Calculations on an O vacancy holding one H in amorphous In-Ti oxide (In:Ti = 5:1) (mean over 3 sites with 4 In around the site, Fermi level at the conduction band minimum, against ½O2 and ½H2) with hybrid DFT (HSE06) (remark: a learned potential made the glass; not checked against measurements; single trapped electrons weren't searched, and may be lower in hybrids) yield an E_f (q = +1) of 2.87 eV.
With LAK on r²SCAN geometries, we obtain for an In atom (bonded to 6 O at 2.08 to 2.48 Å) in amorphous mixed oxide of indium, gallium and zinc in the atomic proportions 1:2:1 (quenched sample no. 6, free of defects) (remark: such values missed their lab check, which had only other elements; a learned potential made the glass) a C_Q(¹¹⁵In) of -247 MHz.
Calculations on an O atom (bonded to 3 Ga; 2.93 Å from the defect) at an O vacancy holding one H (charge -1; as H on metal; the missing O was bonded to 3 Ga; nearest metals Ga at 2.0 Å, Ga at 2.2 Å, Ga at 2.2 Å, Ga at 3.4 Å and In at 3.5 Å) in amorphous indium gallium oxide with an atomic In:Ga ratio of 1:5 with LAK on r²SCAN geometries (remark: such values missed their lab check; a learned potential made the glass; it may ionize in a larger cell; metals trap two of the electrons, and in HSE06 such forms are almost never as stable as charge +1) yield a C_Q (e²qQ/h) of ¹⁷O of 6.09 MHz.
Calculations on a Ga dangling bond with three N back-bonds plus an added O atom near the interface between SiO₂ and the polar faces of Al₀.₂₅Ga₀.₇₅N (depth 0.6 Å in Al₀.₂₅Ga₀.₇₅N from interface 1 between metal-polar (0001) Al₀.₂₅Ga₀.₇₅N and SiO₂) with DFT (r2SCAN) (remark: one site in one model; a metastable level in HSE06; a lower structure may be missing; the passivant also bonds to other atoms; the same calculation in HSE06 missed its lab check) yield a trap energy E_T − E_V for the 0/-1 transition, with respect to the Al₀.₂₅Ga₀.₇₅N valence band of 0.51 eV.
With DFT (r2SCAN), we obtain for a Zn_Al center in InAl₃P₄ (P-43m) (alloy with ordered site occupancies) a r_min(Zn–P), charge state q = +1 of 2.38 Å and an off-center displacement of Zn (charge state +1) of 0.04 Å.
With rev-vdW-DF2, we obtain for an ordered monolayer of the amine C8H19N (R-NH2 → RNH2*, R = octyl) on bare (0001)-oriented titanium surface (Γ = 5.39 molecules nm⁻², 2/cell) (remark: this kind of calculation missed its lab check; r2SCAN+rVV10's magnetism here may be an artefact; without spin, though the layer may be magnetic) a SAM thickness (uncoated surface's top atom to molecules' top atom, H atoms excluded) of 12.0 Å.
With RPBE on r²SCAN geometries, we obtain for dissolved Os in MoN (Pnma) (Δμ_i ≤ 0 and vacancy E_f ≥ 0 as the only bounds on the rich limits, no limits from other compounds) (remark: not checked against measurements; the perfect host can distort, which makes this less sure; this route is in doubt) an activation energy for interstitial diffusion at equilibrium under Mo-rich conditions, referenced to the most stable site of 7.88 eV and an activation energy for interstitial diffusion at equilibrium under N-rich conditions, referenced to the most stable site of 8.32 eV.
Calculations on the reaction Si-O + HBr → Si-Br + H-O of one molecule with one Si-O bond in carbon-doped oxide (SiCOH) with one CH3 for every three Si (amorphous Si₃₀C₁₀O₅₅H₃₀ model) (single typical site: bond length 1.63 Å, Si under attack with 3 O and 1 C neighbors, departing O with 2 Si neighbors and a bond angle of 144°) with r²SCAN+rVV10 (remark: the glass is a bond-switching model; the attacked bond doesn't fully break; a higher saddle may lie on the way) yield a calculated E_g (Γ point, TS) of 4.27 eV.
With hybrid DFT (HSE06), we obtain for an In vacancy near the Al₂O₃/cation-terminated In₀.₅Ga₀.₅As(001) interface (3.3 Å into the In0.5Ga0.5As from interface 2, the lower cation-terminated (001) face of In0.5Ga0.5As against Al2O3, at a site bonded to 4 As) (remark: one site in one model; the defect moves or rebonds away from this site) a net magnetic moment (spin only) in charge state +2 of 1 μB, a shortest As-As distance across the vacancy in charge state +2 of 2.49 Å and a largest local magnetic moment by Hirshfeld analysis, on As, charge state +2 of 0.26 μB.
Calculations on one He atom on free-standing monolayer h-BN with a nearest-neighbour vacancy pair (at the TS for diffusion through the layer) with r²SCAN+rVV10 yield a pore expansion, average in-plane shift of the nearest B atoms away from the guest of 0.13 Å, a maximum displacement d_max of any atom in the sheet of 0.92 Å, a deformation energy E_def of the sheet of 0.44 eV, a net magnetic moment of 0.00 μB, a μ_anti,max (PAW sphere) of 0.66 μB and a largest absolute atomic moment inside the PAW augmentation sphere of 0.66 μB.
Calculations on an O atom (of a hydroxyl; neighbours In at 2.14 Å (which has 5 O), In at 2.15 Å (6 O); H at 1.000 Å; 1.0 Å from the defect) at interstitial H (charge -1; as a hydroxyl; nearest metals In at 2.6 Å, In at 2.7 Å, In at 2.7 Å, In at 3.0 Å and In at 3.1 Å) in amorphous indium zinc oxide with an atomic In:Zn ratio of 5:1 with LAK ΔSCF on r²SCAN geometries (remark: a learned potential made the glass; it may ionize in a larger cell; metals trap two of the electrons, and in HSE06 such forms are almost never as stable as charge +1; includes a lasting rearrangement of the glass; without the cell's charged background, about 0.2 eV higher per unit of positive charge) yield a ΔBE(O 1s) relative to the O mean in the defect-free film of 0.36 eV.
With DFT (r2SCAN), we obtain for an O atom (bonded to 3 In and 1 Ga; 2.95 Å from the defect) at an O vacancy holding one H (charge -1; as H on metal; the missing O was bonded to 3 Ga; nearest metals Ga at 1.7 Å, Ga at 2.0 Å, Ga at 2.2 Å, Ga at 3.0 Å and Zn at 3.3 Å) in amorphous InGaZnO4 (cooled at 3 K/ps) (remark: not checked against measurements; a learned potential made the glass; metals trap two of the electrons, and in HSE06 such forms are almost never as stable as charge +1; without the cell's charged background, about 0.2 eV higher per unit of positive charge; with the core hole its sign may differ) an O 1s binding energy shift without final-state effects, relative to the O average in the defect-free film of 0.65 eV and an initial-state O 1s core-level binding energy shift relative to the same atom in the defect-free structure of -0.22 eV.
Calculations on diffusion of interstitial Sn in TiB₂ (P6/mmm) with PBEsol on r²SCAN geometries (remark: not checked against measurements) yield an E_int − E_min, with E_int for the true interstitial and E_min for the lowest-energy form, on a host site of 2.82 eV.
With ωB97M-V/SMD//B3LYP-D4 with 12 explicit outer waters and a learned potential's vibrations, we obtain for the aqueous conversion of [NiCl4(H2O)2]⁻ (octahedral, doublet) to [NiCl4]⁻ (tetrahedral, quartet) (H₂O(l) used to balance the equation) (remark: not checked against measurements; unsure by about 10 kJ/mol) a standard Gibbs energy change at 25 °C of 41.0 kJ mol⁻¹.
With DFT (r2SCAN), we obtain for the 13 non-hydroxyl O atoms (those within 4 Å of the defect) at interstitial H (charge +1; as a hydroxyl; nearest metals Ga at 2.4 Å, Zn at 2.6 Å, Ga at 2.7 Å, Ga at 2.9 Å and Zn at 3.0 Å) in amorphous mixed oxide of indium, gallium and zinc in the atomic proportions 1:3:2 (remark: not checked against measurements; a learned potential made the glass; without the cell's charged background, about 0.2 eV higher per unit of positive charge) an average initial-state O 1s core-level binding energy shift relative to the same atoms in the defect-free structure of 0.06 eV.
With transition-state theory on HSE06//r²SCAN+rVV10 with r²SCAN+rVV10's prefactor, we obtain for a lone tantalum adatom on a hexagonal BN monolayer (remark: the same calculation in r2SCAN+rVV10 missed its lab check on barriers; functionals disagree on its spin) a site-to-site jump frequency per path along the easiest direction at 25 °C of 2.8e+07 s⁻¹, a site-to-site jump frequency per path along the easiest direction at 100 °C of 2e+08 s⁻¹, a site-to-site jump frequency per path along the easiest direction at 250 °C of 1.8e+09 s⁻¹ and a site-to-site jump frequency per path along the easiest direction at 400 °C of 6.4e+09 s⁻¹.